DFT results

## Y2ZnRuO6 (space group P21/m)
HSE results
calculated minimum direct band gap: 1.69 eV
ρ: 5.98 g/cm3

## germanium dibromide (space group Fd-3m), (100) slab
r²SCAN results
ionization potential: 6.51 eV